an isolated pair of neutral Fe and Co atoms, lowest electronic state found, head-on collision, by centre-of-mass energy | scalar-relativistic CCSD(T) (remark: not checked against measurements) | distance of closest approach (at 10 eV): 1.348 Å | distance of closest approach (at 30 eV): 1.126 Å | distance of closest approach (at 100 eV): 0.908 Å | distance of closest approach (at 1000 eV): 0.517 Å | distance of closest approach (at 3000 eV): 0.3649 Å
ZnInGaO4 [R3m], Cd on Ga's site | DD-RSH-CAM (remark: a lower state may be missing; the host's gap may be too wide; this method missed its lab check) | transition level above valence band (0/-1): 2.00 eV | transition level below conduction band (0/-1): 2.47 eV